Simulation summary

We ran r²SCAN on tetragonal Ta4VRu5 in P4/mmm and found that its 11 component of the elastic stiffness tensor in Voigt notation is 416 GPa, its 12 component of the elastic stiffness tensor in Voigt notation is 164 GPa, its 13 component of the elastic stiffness tensor in Voigt notation is 210 GPa, its 33 component of the elastic stiffness tensor in Voigt notation is 354 GPa, its 44 component of the elastic stiffness tensor in Voigt notation is 69.2 GPa and its 66 component of the elastic stiffness tensor in Voigt notation is 66.0 GPa. When hexagonal Y5Pt3 in P63/mcm is calculated with r²SCAN, the ΔE_f is -1.05 eV per atom. We ran r²SCAN on triclinic C8H9N3O in P-1 and found that its r2SCAN gap without SOC is 2.24 eV. We ran r²SCAN+rVV10 on Ag2SbTe2 in P-1 and found that its ΔE_f is -0.01 eV per atom. When trigonal Ba2YMn2F11 in P32 is calculated with r²SCAN+U shifted to the HSE06 gap, the energy at which direct absorption first reaches 1 per micrometre is 5.93 eV, the computed onset energy in excess of the band gap E_g is 0.66 eV, the energy at which direct absorption first reaches 10 per micrometre is 8.86 eV, the direct optical absorption coefficient α at λ = 589 nm is 0.00 per μm and the η_max of an ideal 0.5 μm thick solar cell (direct transitions only) is 0.0 %. We ran r²SCAN+rVV10 on triclinic C8H10Cl2O2Ru in P-1 and found that its 44 component of the elastic stiffness tensor in Voigt notation is 15.8 GPa, its 55 component of the elastic stiffness tensor in Voigt notation is 10.3 GPa, its 66 component of the elastic stiffness tensor in Voigt notation is 9.2 GPa, its 14 component of the elastic stiffness tensor in Voigt notation is -2.7 GPa, its 15 component of the elastic stiffness tensor in Voigt notation is -3.8 GPa and its 16 component of the elastic stiffness tensor in Voigt notation is -3.7 GPa. We ran HSE06 on cubic Sr6PuO8 in Fm-3m and found that its computed E_g is 3.63 eV. When monoclinic Na2AsBr5 in C2 is calculated with r²SCAN+rVV10, the energy separation between the two highest valence bands is 0.31 eV. We ran r²SCAN on orthorhombic Mg8AgZn2 in Immm and found that its 44 component of the elastic stiffness tensor in Voigt notation is 41.7 GPa, its 55 component of the elastic stiffness tensor in Voigt notation is 25.8 GPa and its 66 component of the elastic stiffness tensor in Voigt notation is 45.6 GPa. We ran r²SCAN on orthorhombic TiCu2 in Cmcm and found that its Drude plasma energy ħΩ_p is 3.05 eV, its root-mean-square Fermi velocity is 4.00 ×10⁵ m/s, its ρ·λ is 21.8 ×10⁻¹⁶ Ω m², its ħω_p,min is 2.01 eV, its largest principal value of ω_p is 4.03 eV and its product of resistivity and electron mean free path along the most favourable axis is 12.7 ×10⁻¹⁶ Ω m². When TlCu2HfBr8 in P-1 is calculated with r²SCAN+rVV10, the E(VB) − E(VB−1) in the spin channel of the valence-band maximum is 0.20 eV. When triclinic C24H20Mn3N10O10 in P-1 is calculated with r²SCAN+rVV10, the computed E_g is 1.54 eV.